Mo in Im-3m, free-standing 0.62 nm diameter [100] nanowire, 6 atoms per repeat
functional: RPBE on rescaled r2SCAN geometries
remark: this method missed its lab check on elements' work functions
work function Φ: 3.50 eV

O/NiAl(110) with 4.3 O atoms nm⁻² adsorbed on the originally clean surface, reaction 1/2 O2(g) → O(surface), surface unit cell of 0.92 nm²
functional: RPBE//r2SCAN+rVV10
remark: r2SCAN+rVV10 missed its lab check
cumulative average reaction energy up to this coverage, starting from zero: -2.97 eV
interval-averaged reaction energy (coverage from 1.1/nm² to the current coverage): -3.07 eV

aqueous reaction Si(NHSiH₃)(NH₂)₂-NHSiH₃ + F⁻ (Si–N cleavage, SiN_x cluster model), 3 additional explicit water molecules, 1 M etchant, associative mechanism
functional: ωB97M-V/C-PCM//B3LYP-D4
remark: this method missed its lab check; the change with temperature is unreliable; ωB97M-V's Si-N barriers are far below those from measured etch rates
decadic logarithm of the Eyring–Polanyi rate per bond in s⁻¹ at 80 °C with etchant at 1 mol dm⁻³: -1.0

gas-phase dissociative electron attachment e⁻ + Me-amd → CH3NCCH3⁻ + NMe, parent molecule: the neutral radical of the N,N'-dimethylacetamidinato ligand
functional: B2GP-PLYP-D3(BJ)//ωB97X-D3(BJ)
remark: not checked against measurements
thermodynamic threshold (T = 0 K): 2.75 eV

excess oxygen atom in a-Mo₂C, mean over cells, at the highest saddle of the easiest endless path
functional: r²SCAN
remark: a learned potential made the glass
distance from O to the nearest host atom: 1.97 Å
coordination number of O: 4.7

F atom transfer from adsorbed CF₃CCHC(CF₃)O to the Al-terminated θ-CuAl₂(001) surface, leaving CF₃CCHC(CF₂)O*
functional: harmonic transition-state theory on RPBE//rev-vdW-DF2
remark: the surface itself rearranges
log₁₀ of the forward rate constant kf (s⁻¹) at 200 °C: 9.7
log₁₀ of the forward rate constant kf (s⁻¹) at 300 °C: 10.3
log₁₀ of the forward rate constant kf (s⁻¹) at 400 °C: 10.8

ion-pair production in the gas phase (e + GaF₂I → GaFI⁺ + F⁻ + e)
functional: B2GP-PLYP-D3(BJ)//ωB97X-D3(BJ)
remark: not checked against measurements
thermodynamic threshold (T = 0 K): 9.79 eV

Cu solute at the hcp Ru (213̄1) twin boundary, Ru-site substitution, solute areal density 3.21 nm⁻²
functional: PBEsol + Landauer transport
remark: the same calculation in r2SCAN missed its lab check on pure metals' clean boundaries; may not be converged
additional specific resistance due to the solute: 0.064 fΩ m²
area-specific resistance: 0.831 fΩ m²
R̄: 55.6 %
area-normalized Landauer conductance: 0.6689 ×10¹⁵ S/m²

amorphous In-Ga-O with In:Ga = 1:2, O atom (bonded to 1 In and 2 Ga; 3.96 Å from the defect) at interstitial H (charge -1; as a hydroxyl; nearest metals Ga at 2.3 Å, Ga at 2.6 Å, Ga at 2.7 Å, In at 2.8 Å and Ga at 3.1 Å)
functional: LAK on r2SCAN geometries
remark: such values missed their lab check; a learned potential made the glass; metals trap two of the electrons, and in HSE06 such forms are almost never as stable as charge +1; includes a lasting rearrangement of the glass
C_Q(¹⁷O): 4.86 MHz

Si3 W5 in I4/mcm, Oᵢ center
functional: r²SCAN
relaxation volume V_rel calculated with a supercell of 192 lattice sites: 8.7 Å3
minimum interatomic distance between the defect atom and Si: 1.73 angstrom
Bader charge of the O defect atom: -1.44 e

isolated neutral Na–Nb atom pair, for the lowest-energy unrestricted determinant found
functional: scalar-relativistic r2SCAN
Nα − Nβ at R = 0.5 Å: 2
Nα − Nβ at R = 0.6 Å: 0.00
Nα − Nβ at R = 0.7 Å: 0.00
Nα − Nβ at R = 0.8 Å: 0.00
Nα − Nβ at R = 0.9 Å: 0.00
Nα − Nβ at R = 1 Å: 0.00

heavily doped SiGe (F-43m) with 3.7% substitution of Si by P ([P] = 8.7×10²⁰ cm⁻³), ordered-alloy model without spin-orbit coupling, periodic arrangement of neutral dopant atoms, undoped bulk r2SCAN cell dimensions
functional: r²SCAN
remark: not checked against measurements
energy separation of the L valley from the lowest conduction band minimum in the undoped crystal: 0.421 eV
doping shift ΔEL − ΔEc of the CB valley at L relative to the band edge: -0.064 eV

atomic Cl adsorbed on bare Ge(100), with buckled dimers (p(2×2)), coverage 0.78 per nm²
functional: r2SCAN+rVV10
total Bader charge summed over the adsorbate atoms, net of nuclear charge: -0.58 e
change in vacuum level on adsorption: 0.28 eV
adsorbate spin magnetic moment from Hirshfeld partitioning (absolute value): 0.00 μ_B

Co1 Si2 in Fm3̄m, fluorite-type structure, in uniaxial strain normal to (111), lateral lattice held
functional: RPBE
remark: past the first instability in r2SCAN
true tensile stress at 27% strain: 31.2 GPa
true tensile stress at 28.5% strain: 31.4 GPa
true tensile stress at 29.2% strain: 31.2 GPa
true tensile stress at 30% strain: 23.1 GPa

2L α-In₂Se₃ (tetrahedral sides inward, AcBbA/BcCaB → AcBbA/CaAbC sliding), strain: -1% biaxial, stacking order: bottom → top, anions: uppercase
functional: LDA
remark: not checked against measurements
C11 (2D, monolayer): 76.3 N/m
C12 (2D, monolayer): 32.4 N/m

the reactant complex of the gas-phase reaction WCl5 + Si(OH)(OSiH3)3 → W(OH)Cl4 + SiCl(OSiH3)3, doublet; second reactant: a molecular model of a lone silanol; surface modeled: silica
functional: ωB97X-D3(BJ)
r_Si–Cl (bond formed during the reaction): 3.41 angstrom
Si-Cl MBO (bond formed on reaction): 0.04